DFT results

r²SCAN gives an O atom (neighbours Ga at 1.82 Å (which has 4 O), Ga at 1.90 Å (4 O), Ga at 1.92 Å (5 O); 2.94 Å from the defect) at an O vacancy (charge +1; the missing O was bonded to 3 Ga; nearest metals Ga at 1.7 Å, Ga at 1.7 Å, Ga at 1.8 Å, Ga at 3.7 Å and Ga at 3.7 Å) in Ga₂O₃ in the amorphous state (remark: not checked against measurements; a learned potential made the glass; this form is never the stable one in HSE06) an oxygen-17 isotropic hyperfine coupling (HFC) of -72.0 MHz, a smallest-magnitude ¹⁷O A-tensor principal component of -57.0 MHz, a ¹⁷O hyperfine coupling Ayy (intermediate-magnitude principal value) of -58.0 MHz and a principal ¹⁷O hyperfine coupling constant of largest magnitude of -100 MHz.
r²SCAN predicts that an O atom (neighbours Zn at 1.91 Å (which has 4 O), Zn at 1.93 Å (4 O), In at 2.12 Å (5 O); H at 2.28 Å; 2.28 Å from the defect) at interstitial H (charge 0; as H on metal; nearest metals Zn at 1.7 Å, In at 2.4 Å, Ga at 2.5 Å, Ga at 2.6 Å and In at 3.0 Å) in amorphous InGaZnO₄ cooled from the melt at 3 K/ps (remark: a learned potential made the glass; this form is never the stable one in HSE06) has an oxygen-17 isotropic hyperfine coupling (HFC) of -42.0 MHz, a smallest-magnitude ¹⁷O A-tensor principal component of -10.0 MHz, a ¹⁷O hyperfine coupling Ayy (intermediate-magnitude principal value) of -10.0 MHz and a principal ¹⁷O hyperfine coupling constant of largest magnitude of -105 MHz.
LAK on r2SCAN geometries gives an O atom (neighbours Ga at 1.88 Å (which has 3 O), Zn at 2.03 Å (4 O), Zn at 2.04 Å (4 O), Zn at 2.10 Å (4 O); 3.47 Å from the defect) at an O vacancy holding one H (charge 0; as H on metal; the missing O was bonded to 1 Ga and 3 Zn; nearest metals Ga at 1.7 Å, Zn at 2.0 Å, Zn at 2.0 Å, Zn at 2.2 Å and Zn at 3.1 Å) in a-Ga-Zn-O (cation ratio Ga:Zn = 1:5) (remark: not checked against measurements; a learned potential made the glass; this form is never the stable one in HSE06) an oxygen-17 isotropic hyperfine coupling (HFC) of -49.3 MHz, a smallest-magnitude ¹⁷O A-tensor principal component of -38.0 MHz, a ¹⁷O hyperfine coupling Ayy (intermediate-magnitude principal value) of -38.2 MHz and a principal ¹⁷O hyperfine coupling constant of largest magnitude of -71.7 MHz.
r²SCAN gives an O atom (neighbours Ga at 1.80 Å (which has 3 O), Zn at 1.94 Å (4 O), Zn at 2.01 Å (4 O); 1.85 Å from the defect) at an O vacancy (charge +1; the missing O was bonded to 2 Ga and 1 Zn; nearest metals Ga at 1.6 Å, Ga at 1.9 Å, Zn at 2.1 Å, Zn at 3.8 Å and Ga at 3.8 Å) in a-InGaZnO (In:Ga:Zn = 1:3:2) (remark: not checked against measurements; a learned potential made the glass; this form is never the stable one in HSE06) an oxygen-17 isotropic hyperfine coupling (HFC) of -50.4 MHz, a smallest-magnitude ¹⁷O A-tensor principal component of -37.2 MHz, a ¹⁷O hyperfine coupling Ayy (intermediate-magnitude principal value) of -37.6 MHz and a principal ¹⁷O hyperfine coupling constant of largest magnitude of -76.5 MHz.
HSE06 on r2SCAN geometries predicts that an O atom (neighbours Ga at 1.85 Å (which has 3 O), Ga at 1.86 Å (4 O), Ga at 1.97 Å (5 O); 2.99 Å from the defect) at an O vacancy (charge +1; the missing O was bonded to 4 Ga; nearest metals Ga at 1.9 Å, Ga at 2.2 Å, Ga at 2.3 Å, Ga at 2.4 Å and Ga at 3.5 Å) in a-In-Ga-O (cation ratio In:Ga = 1:5) (remark: not checked against measurements; a learned potential made the glass; it may ionize in a larger cell; this form is never the stable one in HSE06) has an oxygen-17 isotropic hyperfine coupling (HFC) of -69.0 MHz, a smallest-magnitude ¹⁷O A-tensor principal component of -61.6 MHz, a ¹⁷O hyperfine coupling Ayy (intermediate-magnitude principal value) of -62.0 MHz and a principal ¹⁷O hyperfine coupling constant of largest magnitude of -83.3 MHz.
HSE06 on r2SCAN geometries predicts that an O atom (neighbours Ga at 1.97 Å (which has 5 O), Ga at 1.97 Å (5 O), Ga at 2.03 Å (4 O), Zn at 2.14 Å (5 O); 2.9 Å from the defect) at an O vacancy (charge +1; the missing O was bonded to 2 Ga and 2 Zn; nearest metals Ga at 2.0 Å, Ga at 2.1 Å, Zn at 2.5 Å, Zn at 2.7 Å and Ga at 3.1 Å) in a-Ga-Zn-O (cation ratio Ga:Zn = 5:1) (remark: not checked against measurements; a learned potential made the glass; this form is never the stable one in HSE06) has an oxygen-17 isotropic hyperfine coupling (HFC) of -112 MHz, a smallest-magnitude ¹⁷O A-tensor principal component of -100 MHz, a ¹⁷O hyperfine coupling Ayy (intermediate-magnitude principal value) of -101 MHz and a principal ¹⁷O hyperfine coupling constant of largest magnitude of -135 MHz.
r²SCAN gives an O atom (neighbours Zn at 1.90 Å (which has 3 O), Zn at 2.01 Å (4 O), Zn at 2.05 Å (4 O), In at 2.26 Å (5 O); 2.4 Å from the defect) at an O vacancy (charge +1; the missing O was bonded to 1 In, 1 Ga and 2 Zn; nearest metals Zn at 1.8 Å, Zn at 2.1 Å, In at 2.1 Å, Ga at 2.4 Å and Zn at 3.5 Å) in amorphous In-Ga-Zn oxide (In:Ga:Zn = 1:1:2) (remark: not checked against measurements; a learned potential made the glass; it may ionize in a larger cell; this form is never the stable one in HSE06) an oxygen-17 isotropic hyperfine coupling (HFC) of -75.0 MHz, a smallest-magnitude ¹⁷O A-tensor principal component of -62.0 MHz, a ¹⁷O hyperfine coupling Ayy (intermediate-magnitude principal value) of -62.0 MHz and a principal ¹⁷O hyperfine coupling constant of largest magnitude of -101 MHz.
LAK on r2SCAN geometries predicts that an O atom (neighbours Ga at 1.86 Å (which has 3 O), Zn at 2.02 Å (4 O), In at 2.20 Å (6 O), Zn at 2.37 Å (6 O); 3.02 Å from the defect) at an O vacancy (charge +1; the missing O was bonded to 1 Ga and 2 Zn; nearest metals Ga at 1.8 Å, Zn at 2.0 Å, Zn at 2.8 Å, Zn at 3.0 Å and Zn at 3.3 Å) in amorphous In-Ga-Zn oxide (In:Ga:Zn = 2:1:1) (remark: not checked against measurements; a learned potential made the glass; this form is never the stable one in HSE06) has an oxygen-17 isotropic hyperfine coupling (HFC) of -42.7 MHz, a smallest-magnitude ¹⁷O A-tensor principal component of -31.1 MHz, a ¹⁷O hyperfine coupling Ayy (intermediate-magnitude principal value) of -31.4 MHz and a principal ¹⁷O hyperfine coupling constant of largest magnitude of -65.6 MHz.